DFT results

With r²SCAN+rVV10, we obtain for CaBeB2O5 [C2] a frequency of the lowest-lying optical mode of 171 1/cm, a highest Γ-point phonon frequency including LO–TO splitting of 1552 1/cm and a summed width of the hyperbolic frequency windows of 533 1/cm. Calculations on Sr2PdTiO6 [R-3] with DFT-r2SCAN yield a low-frequency dielectric constant of 104. Calculations on IrPS [Pmn21] with DFT-HSE06 yield a theoretical energy gap of 2.0 eV. Calculations on CuGaGe2P4 [P-42m] (temperature: 300) with Boltzmann equation in PET-MAD, on a structure that the potential relaxed and DFT didn't yield a mean LTC at 300 K (phonon Boltzmann equation, machine-learned force field) of 39.81 W/m·K, a lattice thermal conductivity (LTC) along the highest-LTC direction, MLFF-based BTE, 300 K of 40.22 W/m·K, a LTC in the most thermally resistive direction at 300 K from the phonon Boltzmann equation with MLIP force constants of 39 W/m·K, a ratio of κ_L along the most conductive direction to that along the least conductive at 300 K (Boltzmann transport, ML interatomic potential) of 1.03, an average lattice thermal conductivity without isotope scattering at 300 K from the Boltzmann transport equation with a machine-learned interatomic potential of 42.31 W/m·K and a phonon ⟨Γ/ω⟩ at 300 K (MLIP, BTE) of 0.8 %. Calculations on HgIn2NbF6 [R-3] with r²SCAN+rVV10 yield a formation energy from the elements of -2.4 eV per atom. With DFT-r2SCAN, we obtain for Ca2ScO3 [C2/m] a mass density of 3.80 g/cm³, a formation energy with respect to competing phases of 80 meV/atom, a cohesive energy of the solid of 5.93 eV per atom and a total DOS at the Fermi energy of 0.26 per eV per atom. With DFT-r2SCAN, we obtain for LiCuF4 [I4/mcm] an ε_∞ of 3.08. Calculations on PbTiSiO5 [C2/c] with DFT-r2SCAN yield a mass density of 6.06 g/cm³ and a cohesive energy of the solid of 6.01 eV per atom.